{"compound": "monoclinic BiCaBO4", "space_group": "C2/m", "method": "DFT-r2SCAN", "volume [Å³ per atom]": 14}
{"compound": "tetragonal Al2GaIn2P5", "space_group": "I-4m2", "method": "DFT-r2SCAN", "lowest optical phonon at the zone centre (negative if imaginary) [cm⁻¹]": 61.70, "mean electronic relative permittivity": 8.586, "long-wavelength refractive index (mean over directions)": 2.930}